Computed values

At the PW91 level, the (0 1 0) surface plane of Ni1 Si2 Zr1 in Pmn21 (17.2 Å thick) shows a density of states within about 0.2 eV of the Fermi energy of 0.449 states/eV per atom. At the SevenNet-0 (machine-learned potential) level, the (11-20) surface plane of Be1 S1 Se2 Zn2 in P3m1 (5.7 Å thick) shows a surface energy σ of 0.24 J/m^2. At the PBE level, Ga substituting for Zn in ilmenite-type ZnGeO3 in R-3 (1 in 8) shows a lattice parameter a of 5.071 Å, a c-axis length of 14.08 Å, a doped-site bond distance d_avg, averaged over the 3 nearest neighbours of 1.979 Å and a ΔV/V (per-atom volumes) of 1.083 %. According to r²SCAN, the (1 0 0) surface plane of ordered Ta0.5Nb0.5N in Imm2 (7.4 Å thick) has a density of states within about 0.2 eV of the Fermi energy of 0.448 states/eV per atom. According to PBE, Al2 Rh1 Ru1 in P4/mmm has a lattice parameter a of 3.002 Å, a c-axis length of 12.01 Å, a density of 7.914 g/cc, a ⟨d_NN⟩ of 2.581 Å and a minimum interatomic distance of 2.568 Å. According to PET-OMAD-S (machine-learned potential), Al5As4Sb in R3m has a V/N of 24.1 Å^3/atom. According to SevenNet-0 (machine-learned potential), Al3 Co2 Rh1 in P-3m1 has a V/N of 12.4 Å^3/atom. According to SevenNet-l3i5+D3(BJ) (machine-learned potential), a neutral Cu vacancy in 2H-CuAlO2 in P63/mmc (32-atom cell, from the pure elements) has an E_f of 1.05 eV. According to r²SCAN, the (11-20) surface plane of In2 P3 Tl1 in P3m1 (4.2 Å thick) has a VBM depth below vacuum of 5.46 eV. According to PBE, the (11-20) surface plane of C1 N1 Ti2 in R-3m (9.1 Å thick) has a ⟨d_NN⟩ of 2.062 Å, a film thickness measured between the outermost atomic centers of 7.642 Å and a minimum interatomic distance of 2.001 Å. At the LDA level, a neutral native Pd interstitial (Pd_i) in palladium (27-site supercell, all Δμ = 0 relative to the elemental phases) shows an E_f of 7.02 eV. According to PBE+D3(BJ), the (11-20) surface plane of C1 Ga2 O1 in P3m1 (8.3 Å thick) (remark: doubtful: it includes the strain energy of another functional's geometry) has a surface energy σ of 1.34 J/m^2. According to PET-OMat-S (machine-learned potential), a neutral Al antisite on the Cu site (AlCu) (site 2 of 2) in Al1 Cu3 in P4/mmm (supercell size: 32 atoms, chemical potential limit: Al-rich) has an E_f of -0.27 eV. At the PBE level, the (1 0 1) surface plane of In2 Zn1 in I4/mcm (4.2 Å thick) shows a work function Φ of 4.04 eV. According to PBEsol, C5 W6 in C2/m has a V/N of 10.8 Å^3/atom. According to revPBE+D3(BJ), As2 Au2 Sr1 in P4/nmm has a calculated bandgap of 0.00 eV.